CBr3F (space group Pnma)
functional: HSE06+D3(BJ)
remark: doubtful
average electron effective mass: 3.04 m0

C6H6Cl2N2O (space group P-1)
functional: r²SCAN+D3(BJ)-ATM
remark: doubtful
average electron effective mass: 4.45 m0

Ba5Sb2OTe (space group P4/mmm), on the lattice of Ba5Sb2OSe
functional: MVS
average electron effective mass: 0.28 m0

ordered Hf0.5Zr0.25Ti0.25O2 (space group P-42m)
functional: r2SCAN
remark: doubtful
average electron effective mass: 2.03 m0

AgCaTeBr (space group R-3m)
functional: LDA
average electron effective mass: 0.23 m0

C10H3Br2Cl2IN2 (space group P1), at 2 GPa
functional: rVV10
average electron effective mass: 2.78 m0

C8O4Se2 (space group Pca21), on the lattice of C8O4S2
functional: TASK
average electron effective mass: 3.10 m0

Pb2ScLiO6 (space group R3)
functional: HSE06
average electron effective mass: 0.39 m0

AlInScN3 (space group P3m1)
functional: PBEsol
average electron effective mass: 0.26 m0

Na2ZnSiSe4 (space group I-4)
functional: HSE06
average electron effective mass: 0.24 m0

SnSi5C6 (space group P-4m2)
functional: HLE17
average electron effective mass: 0.33 m0

ordered Sn0.125Si0.875C (space group R3m), +2% biaxial (0001) strain at constant perpendicular cell length
functional: PBEsol
average electron effective mass: 0.55 m0